Computed values

Calculations on Li<sub>6</sub>BiSb (lithium bismuth antimonide) (R-3m) with r²SCAN yield a mean electron effective mass of 0.35 electron masses. With r2SCAN+rVV10, we obtain for CsTlZnBr4 (P21/m) a mean electron effective mass of 0.72 electron masses. Calculations on Tb<sub>3</sub>CuGeSe<sub>7</sub> (P6<sub>3</sub>) with r²SCAN yield a mean electron effective mass of 0.54 electron masses. With r2SCAN+rVV10, we obtain for RbNdMnTe<sub>3</sub> (rubidium neodymium manganese telluride) (Cmcm) a mean electron effective mass of 1.70 electron masses. Calculations on LiBa<sub>3</sub>SbO<sub>6</sub> (R-3c) with r²SCAN yield a mean electron effective mass of 0.48 electron masses. Calculations on TlIn2Br3 (P21/m) with r2SCAN+rVV10 yield a mean electron effective mass of 0.33 electron masses. With r²SCAN, we obtain for BaAlTaO5 (C2/c) a mean electron effective mass of 1.80 electron masses. Calculations on RbY(SO<sub>4</sub>)<sub>2</sub> (P-3) with r²SCAN yield a mean electron effective mass of 2.60 electron masses. With r2SCAN+rVV10, we obtain for K<sub>2</sub>CdHfSe<sub>4</sub> (potassium cadmium hafnium selenide) (P2/m) a mean electron effective mass of 0.55 electron masses. Calculations on Pb3ZrTi2O9 (Pmm2) with r²SCAN yield a mean electron effective mass of 1.40 electron masses. With r2SCAN+rVV10, we obtain for Ba<sub>2</sub>AgO<sub>2</sub>Br (R-3m) a mean electron effective mass of 1.10 electron masses. Calculations on NaAuF<sub>5</sub> (sodium gold fluoride) (P-1) with r²SCAN yield a mean electron effective mass of 14.00 electron masses. Calculations on Eu2GeMoO8 (I-4) with r²SCAN yield a mean electron effective mass of 11.00 electron masses. Calculations on KNa<sub>2</sub>GaO<sub>3</sub> (potassium sodium gallium oxide) (Pnma) with r²SCAN yield a mean electron effective mass of 0.40 electron masses. Calculations on C<sub>12</sub>H<sub>10</sub>N<sub>2</sub>S<sub>2</sub>Sn (P-1) with r2SCAN+rVV10 yield a mean electron effective mass of 5.30 electron masses. Calculations on PtO<sub>2</sub> (platinum oxide) (R-3m) with r2SCAN+rVV10 yield a mean electron effective mass of 0.96 electron masses. Calculations on Cs<sub>2</sub>NpSnS<sub>4</sub> (cesium neptunium tin sulfide) (P2/m) with r2SCAN+rVV10 yield a mean electron effective mass of 6.80 electron masses. With r2SCAN+rVV10, we obtain for BaAs<sub>2</sub>P (C2/m) a mean electron effective mass of 0.45 electron masses. Calculations on MgAlVO4 (Imma) with r2SCAN+U yield a mean electron effective mass of 4.10 electron masses. Calculations on TaBr<sub>2</sub>Cl<sub>2</sub> (Immm) with r2SCAN+rVV10 yield a mean electron effective mass of 2.70 electron masses. Calculations on Tl<sub>2</sub>Al<sub>2</sub>O(PO<sub>4</sub>)<sub>2</sub> (P-1) with r²SCAN yield a mean electron effective mass of 1.40 electron masses. With r2SCAN+U, we obtain for Sr2UZrO6 (P21/c) a mean electron effective mass of 2.30 electron masses. With r2SCAN+rVV10, we obtain for K2Na2ThSe4 (C2/m) a mean electron effective mass of 1.10 electron masses. With r2SCAN+rVV10, we obtain for C16H16ClNO2S (P-1) a mean electron effective mass of 4.40 electron masses.